{"compound": "Zn_4/TiN(100) (clean surface)", "system": "best structure from the search, no reaction with the substrate", "method": "r2SCAN+rVV10", "remark": "this method missed its lab check", "cluster binding energy per atom vs. separated adatoms on the surface (positive = bound) [eV]": 0.54, "E_detach (one atom to an isolated adatom) [eV]": 1.09, "formation energy per atom with respect to bulk metal [eV]": 0.73, "average energy per atom needed to remove all atoms of the cluster from the surface to vacuum as free atoms [eV]": 0.96, "E_2 + E_2 − EN (adsorbed clusters, N the total number of atoms) [eV]": 1.32}
{"compound": "6-atom Mn cluster on hydroxylated monoclinic HfO2(-111), with 2.3 terminal OH and 2.3 bridging OH per nm²", "system": "best structure from the search, no reaction with the substrate", "method": "DFT (PBEsol)", "remark": "the same calculation in r2SCAN+rVV10 missed its lab check; rests on an intact structure that is metastable against reacting with the surface", "cluster binding energy per atom vs. separated adatoms on the surface (positive = bound) [eV]": 1.10, "average energy per atom needed to remove all atoms of the cluster from the surface to vacuum as free atoms [eV]": 2.47}
{"compound": "Sb3 on θ-TaN(0001) terminated by a full NH layer in place of the next N", "system": "best structure from the search, no reaction with the substrate", "method": "DFT (PBEsol)", "remark": "the same calculation in r2SCAN+rVV10 missed its lab check; an idealized termination", "cluster binding energy per atom vs. separated adatoms on the surface (positive = bound) [eV]": 1.32, "E_detach (one atom to an isolated adatom) [eV]": 1.97, "average energy per atom needed to remove all atoms of the cluster from the surface to vacuum as free atoms [eV]": 2.24}
{"compound": "Zn6 supported on trimethylsilylated α-cristobalite SiO2(101) with OSiMe3 and OH surface densities of 2.4 and 2.4 nm⁻², respectively", "system": "best structure from the search, no reaction with the substrate", "method": "r2SCAN+rVV10", "remark": "this method missed its lab check; an atom lies within the surface; may include a change of the surface itself; includes the cost of raising sunken adatoms to the surface", "cluster binding energy per atom vs. separated adatoms on the surface (positive = bound) [eV]": 0.26, "E_detach (one atom to an isolated adatom) [eV]": 0.33}
{"compound": "a 4-atom In cluster on monolayer MoSe2", "system": "lowest form found, unreacted with the surface", "method": "rev-vdW-DF2", "remark": "the same calculation in r2SCAN+rVV10 missed its lab check", "cluster binding energy per atom vs. separated adatoms on the surface (positive = bound) [eV]": 0.52, "E_detach (one atom to an isolated adatom) [eV]": 1.14, "average energy per atom needed to remove all atoms of the cluster from the surface to vacuum as free atoms [eV]": 1.69, "E_2 + E_2 − EN (adsorbed clusters, N the total number of atoms) [eV]": 1.46}
{"compound": "Zn_6/TaC(100) (clean surface)", "system": "best structure from the search, no reaction with the substrate", "method": "DFT (PBEsol)", "remark": "the same calculation in r2SCAN+rVV10 missed its lab check; a larger cell may hold a lower, longer shape", "cluster binding energy per atom vs. separated adatoms on the surface (positive = bound) [eV]": 0.58, "E_detach (one atom to an isolated adatom) [eV]": 0.56, "formation energy per atom with respect to bulk metal [eV]": 0.35, "average energy per atom needed to remove all atoms of the cluster from the surface to vacuum as free atoms [eV]": 1.23, "E_4 + E_2 − EN (adsorbed clusters, N the total number of atoms) [eV]": 0.61, "E_3 + E_3 − EN (adsorbed clusters, N the total number of atoms) [eV]": 0.66}
{"compound": "Au_2/NiAl(110) (clean surface)", "system": "best structure from the search, no reaction with the substrate", "method": "RPBE", "remark": "the same calculation in r2SCAN+rVV10 missed its lab check", "cluster binding energy per atom vs. separated adatoms on the surface (positive = bound) [eV]": 0.01, "E_detach (one atom to an isolated adatom) [eV]": 0.03, "formation energy per atom with respect to bulk metal [eV]": -0.16, "average energy per atom needed to remove all atoms of the cluster from the surface to vacuum as free atoms [eV]": 2.62}
{"compound": "In_6 on Si(111) terminated with 1 ML CH3, counted as one CH3 per top Si atom", "system": "best structure from the search, no reaction with the substrate", "method": "rev-vdW-DF2", "remark": "the same calculation in r2SCAN+rVV10 missed its lab check", "cluster binding energy per atom vs. separated adatoms on the surface (positive = bound) [eV]": 1.35, "E_detach (one atom to an isolated adatom) [eV]": 2.08, "average energy per atom needed to remove all atoms of the cluster from the surface to vacuum as free atoms [eV]": 1.60, "E_4 + E_2 − EN (adsorbed clusters, N the total number of atoms) [eV]": 2.47, "E_3 + E_3 − EN (adsorbed clusters, N the total number of atoms) [eV]": 2.96}
{"compound": "3-atom Ag cluster on the Rh(111) surface", "system": "best structure from the search, no reaction with the substrate", "method": "RPBE", "remark": "the same calculation in r2SCAN+rVV10 missed its lab check", "cluster binding energy per atom vs. separated adatoms on the surface (positive = bound) [eV]": 0.09, "E_detach (one atom to an isolated adatom) [eV]": 0.18, "formation energy per atom with respect to bulk metal [eV]": -0.04, "average energy per atom needed to remove all atoms of the cluster from the surface to vacuum as free atoms [eV]": 2.06}
{"compound": "4-atom Fe cluster on the Cu(100) surface", "system": "best structure from the search, no reaction with the substrate", "method": "r2SCAN+rVV10", "remark": "this method missed its lab check", "cluster binding energy per atom vs. separated adatoms on the surface (positive = bound) [eV]": 0.63, "E_detach (one atom to an isolated adatom) [eV]": 1.05, "formation energy per atom with respect to bulk metal [eV]": 1.08, "average energy per atom needed to remove all atoms of the cluster from the surface to vacuum as free atoms [eV]": 3.81, "E_2 + E_2 − EN (adsorbed clusters, N the total number of atoms) [eV]": 1.29}
{"compound": "6-atom palladium cluster on the bare (0001) face of β-Si3N4", "system": "best structure from the search, no reaction with the substrate", "method": "HSE06+D3(BJ)//r2SCAN+rVV10", "remark": "the same calculation in r2SCAN+rVV10 missed its lab check; a larger cell may hold a lower, longer shape; the surface is metastable, as it has a lower form; the flat form isn't level", "cluster binding energy per atom vs. separated adatoms on the surface (positive = bound) [eV]": -0.01, "average energy per atom needed to remove all atoms of the cluster from the surface to vacuum as free atoms [eV]": 3.74, "E_4 + E_2 − EN (adsorbed clusters, N the total number of atoms) [eV]": -0.49}
{"compound": "cluster of 6 Pd atoms on a single layer of 1T-HfS2", "system": "best structure from the search, no reaction with the substrate", "method": "r2SCAN+rVV10", "remark": "this method missed its lab check; a larger cell may hold a lower, longer shape", "cluster binding energy per atom vs. separated adatoms on the surface (positive = bound) [eV]": -0.27, "E_detach (one atom to an isolated adatom) [eV]": -0.50, "average energy per atom needed to remove all atoms of the cluster from the surface to vacuum as free atoms [eV]": 3.40, "E_3 + E_3 − EN (adsorbed clusters, N the total number of atoms) [eV]": -0.51}
{"compound": "Pd_3 cluster adsorbed on a freestanding MoS2 monolayer with a top-side S vacancy concentration of 1/16", "system": "best structure from the search, no reaction with the substrate", "method": "r2SCAN+rVV10", "remark": "this method missed its lab check; each separated part has a vacancy of its own; the flat form isn't level", "cluster binding energy per atom vs. separated adatoms on the surface (positive = bound) [eV]": -1.15, "E_detach (one atom to an isolated adatom) [eV]": -1.60}
{"compound": "a 3-atom Ni cluster on Pt(111)", "system": "lowest form found, unreacted with the surface", "method": "RPBE", "remark": "the same calculation in r2SCAN+rVV10 missed its lab check", "cluster binding energy per atom vs. separated adatoms on the surface (positive = bound) [eV]": 0.16, "E_detach (one atom to an isolated adatom) [eV]": 0.41, "formation energy per atom with respect to bulk metal [eV]": 0.58, "average energy per atom needed to remove all atoms of the cluster from the surface to vacuum as free atoms [eV]": 3.56}
{"compound": "Mn_5/ZrN(100) (clean surface)", "system": "best structure from the search, no reaction with the substrate", "method": "RPBE", "remark": "the same calculation in r2SCAN+rVV10 missed its lab check; the program warned about an electronic state", "cluster binding energy per atom vs. separated adatoms on the surface (positive = bound) [eV]": 0.81, "E_detach (one atom to an isolated adatom) [eV]": 1.59, "average energy per atom needed to remove all atoms of the cluster from the surface to vacuum as free atoms [eV]": 2.28, "E_3 + E_2 − EN (adsorbed clusters, N the total number of atoms) [eV]": 2.00}
{"compound": "Ti_2/Ge(100)-p(2×2), clean, asymmetric dimers", "system": "putative ground state, reactive adsorption included", "method": "HSE06+D3(BJ)//r2SCAN+rVV10", "remark": "the same calculation in r2SCAN+rVV10 missed its lab check; an atom lies within the surface; includes the cost of raising sunken adatoms to the surface; it reacts with the surface, and a lower structure may well be missing; the program warned about an electronic state", "cluster binding energy per atom vs. separated adatoms on the surface (positive = bound) [eV]": -0.48}